DFT results

## ZnCd₄Te₅ (space group Cm, monoclinic)
PET-MAD-S 1.6 (machine-learned potential) results
remark: without LO-TO splitting
top zone-centre optical mode: 172 cm^-1

## CaAuZn3 (space group Cmcm)
DFT (PBEsol) results
remark: without LO-TO splitting
top zone-centre optical mode: 213 cm^-1

## Nb₂ScB₆ (space group P6/mmm, hexagonal)
PET-MAD-S 1.6 (machine-learned potential) results
remark: without LO-TO splitting
top zone-centre optical mode: 764 cm^-1

## AgYSrSSe₂ (space group Cmcm, orthorhombic)
PET-OMat-S+D3(BJ) (machine-learned potential) results
remark: without LO-TO splitting
top zone-centre optical mode: 260 cm^-1

## SnNbTi₂ (space group Ama2, orthorhombic)
DFT (PBEsol) results
remark: without LO-TO splitting
top zone-centre optical mode: 290 cm^-1

## Pt₄BaSi₄ (space group I4/m, tetragonal)
MACE-MPA-0 (machine-learned potential) results
remark: without LO-TO splitting
top zone-centre optical mode: 370 cm^-1

## AgPdSr₂ (space group Fm3̄m, cubic)
PET-MAD-S 1.6 (machine-learned potential) results
remark: without LO-TO splitting
top zone-centre optical mode: 132 cm^-1

## ScY₃Mg₂ (space group P4/mmm, tetragonal)
MACE-MPA-0 (machine-learned potential) results
remark: without LO-TO splitting
top zone-centre optical mode: 209 cm^-1

## Pd₅Pt (space group C2/m, monoclinic)
EAM (force field) results
remark: without LO-TO splitting
top zone-centre optical mode: 218 cm^-1

## HfZrZn4 (space group Immm)
PET-OMAD-S (machine-learned potential) results
remark: without LO-TO splitting
top zone-centre optical mode: 239 cm^-1

## Mo₄WNb₂ (space group Fmm2, orthorhombic)
DFT (PBEsol) results
remark: without LO-TO splitting
top zone-centre optical mode: 262 cm^-1

## B₃N₂P (space group I4̄m2, tetragonal)
DFT (PBEsol) results
remark: without LO-TO splitting
top zone-centre optical mode: 1034 cm^-1

## Ta4Ru5Zn (space group P4/mmm)
PET-OMat-S (machine-learned potential) results
remark: without LO-TO splitting
top zone-centre optical mode: 215 cm^-1

## Nb4WSi3 (space group I4/mcm)
PET-OMat-S (machine-learned potential) results
remark: without LO-TO splitting
top zone-centre optical mode: 412 cm^-1

## CaVB4 (space group P6/mmm)
PET-MAD-S 1.6 (machine-learned potential) results
remark: without LO-TO splitting
top zone-centre optical mode: 766 cm^-1

## Ni₃CoFe₃ (space group R3m, rhombohedral)
DFT (PBEsol) results
remark: without LO-TO splitting
top zone-centre optical mode: 321 cm^-1

## BaSr2Au6 (space group P6/mmm)
DFT (PBEsol) results
remark: without LO-TO splitting
top zone-centre optical mode: 137 cm^-1

## ZnYSbO (space group P4/nmm, tetragonal)
MACE-MPA-0 (machine-learned potential) results
remark: without LO-TO splitting
top zone-centre optical mode: 419 cm^-1

## In₄Sc₄Y₅ (space group I4/m, tetragonal)
MACE-MPA-0 (machine-learned potential) results
remark: without LO-TO splitting
top zone-centre optical mode: 183 cm^-1

## MnHfF6 (space group R-3)
DFT (PBEsol) results
remark: without LO-TO splitting
top zone-centre optical mode: 641 cm^-1

## Ag₂AuLa₆ (space group P3̄m1, trigonal)
PET-OMAD-S (machine-learned potential) results
remark: without LO-TO splitting
top zone-centre optical mode: 101 cm^-1

## SnCdAsSb (space group Cc, monoclinic)
PET-MAD-S 1.6+D3(BJ) (machine-learned potential) results
remark: without LO-TO splitting
top zone-centre optical mode: 219 cm^-1

## RhCo3 (space group P63/mmc)
DFT (PBEsol) results
remark: without LO-TO splitting
top zone-centre optical mode: 277 cm^-1

## TlHF₂ (space group I4/mcm, tetragonal)
PET-MAD-S 1.6 (machine-learned potential) results
remark: without LO-TO splitting
top zone-centre optical mode: 1451 cm^-1